Simulation summary

At the HSE06 level, trigonal V8Al4CN3 (space group P-3m1, No. 164) shows a second-order elastic constant C33 of 357.8 GPa, a second-order elastic constant C44 of 163.2 GPa and a polycrystalline Poisson's ratio ν (Hill average) of 0.221.

At the PBEsol level, tetragonal ZnHfN2 (space group I-42d, No. 122) shows a second-order elastic constant C33 of 220.6 GPa, a second-order elastic constant C44 of 69.50 GPa, a polycrystalline Poisson's ratio ν (Hill average) of 0.357, a longitudinal sound speed in the polycrystalline material of 5.069 km s⁻¹, a shear sound speed (polycrystalline) of 2.390 km s⁻¹ and a θ_D^el of 338.3 K.

At the PBEsol level, NbCoP (space group P-62m) shows a second-order elastic constant C33 of 374.0 GPa, a second-order elastic constant C44 of 147.8 GPa, a polycrystalline Poisson's ratio ν (Hill average) of 0.289, a longitudinal sound speed in the polycrystalline material of 7.181 km s⁻¹, a shear sound speed (polycrystalline) of 3.912 km s⁻¹ and a θ_D^el of 559.4 K.

According to PBEsol, TaW2 (space group P63/mmc) has a second-order elastic constant C33 of 367.8 GPa, a second-order elastic constant C44 of 65.98 GPa, a polycrystalline Poisson's ratio ν (Hill average) of 0.360, a longitudinal sound speed in the polycrystalline material of 4.620 km s⁻¹, a shear sound speed (polycrystalline) of 2.162 km s⁻¹ and a θ_D^el of 281.4 K.

According to PBEsol, tetragonal Ti4AuZn (space group P4/mmm, No. 123) has a second-order elastic constant C33 of 154.6 GPa, a second-order elastic constant C44 of 110.8 GPa, a polycrystalline Poisson's ratio ν (Hill average) of 0.311, a longitudinal sound speed in the polycrystalline material of 5.245 km s⁻¹, a shear sound speed (polycrystalline) of 2.748 km s⁻¹ and a θ_D^el of 362.4 K.

At the PBEsol level, CuAu-type CuInS2 shows a second-order elastic constant C33 of 97.31 GPa, a second-order elastic constant C44 of 35.73 GPa and a polycrystalline Poisson's ratio ν (Hill average) of 0.345.

According to PBEsol, hexagonal Nb4AlGeC2 (space group P-6m2, No. 187) has a second-order elastic constant C33 of 282.0 GPa, a second-order elastic constant C44 of 159.3 GPa and a polycrystalline Poisson's ratio ν (Hill average) of 0.265.

At the r2SCAN level, Nb2VC2 (space group P4/mbm) shows a second-order elastic constant C33 of 492.4 GPa, a second-order elastic constant C44 of 148.7 GPa, an E_mix (ref. Nb3C2 and V3C2, both P4/mbm) of -66.15 meV per atom, a polycrystalline Poisson's ratio ν (Hill average) of 0.264, a longitudinal sound speed in the polycrystalline material of 7.960 km s⁻¹ and a shear sound speed (polycrystalline) of 4.506 km s⁻¹.

At the PBEsol level, HfNb4MoN6 (space group R3) shows a second-order elastic constant C33 of 645.6 GPa, a second-order elastic constant C44 of 208.6 GPa and a polycrystalline Poisson's ratio ν (Hill average) of 0.247.

At the PBEsol level, trigonal VWTaC3 (space group P3m1, No. 156) shows a second-order elastic constant C33 of 556.0 GPa, a second-order elastic constant C44 of 249.7 GPa, a polycrystalline Poisson's ratio ν (Hill average) of 0.248, a longitudinal sound speed in the polycrystalline material of 7.092 km s⁻¹, a shear sound speed (polycrystalline) of 4.107 km s⁻¹ and a θ_D^el of 629.9 K.

At the PBEsol level, tetragonal HfTi2Al4 (space group I4/mmm, No. 139) shows a second-order elastic constant C33 of 200.3 GPa, a second-order elastic constant C44 of 78.20 GPa, a polycrystalline Poisson's ratio ν (Hill average) of 0.238, a longitudinal sound speed in the polycrystalline material of 6.355 km s⁻¹, a shear sound speed (polycrystalline) of 3.725 km s⁻¹ and a θ_D^el of 480.8 K.

At the PBEsol level, tetragonal Ti5Ru4Al (space group P4/mmm, No. 123) shows a second-order elastic constant C33 of 259.6 GPa, a second-order elastic constant C44 of 97.26 GPa, a polycrystalline Poisson's ratio ν (Hill average) of 0.287, a longitudinal sound speed in the polycrystalline material of 6.530 km s⁻¹, a shear sound speed (polycrystalline) of 3.568 km s⁻¹ and a θ_D^el of 486.7 K.